First-principles data

O3Sn2 (No. 12), under biaxial strain of +2% in the (001) plane | r²SCAN+D3(BJ) | lattice constant a 14.87 Å | lattice constant b 3.278 Å | lattice constant c 7.999 Å | density 5.820 g/cm³ | mean distance to the nearest neighbour 2.073 Å | shortest distance from O to its first shell of neighbours 2.036 Å